formula & space group & method & remark & formation energy [eV per atom] \\
\hline
Mg4AlNbO8 & F-43m & LDA & doubtful: it includes the strain energy of another functional's geometry & -3.10 \\